Calculated properties

compound	space group	case	theory	remark	hole mass (harmonic mean over directions) [m_e]
Ga₂BPAs₂	Imm2	+1% biaxial strain parallel to (001)	DFT (PBEsol)	doubtful: the gap is so narrow that the bands may be inverted	0.170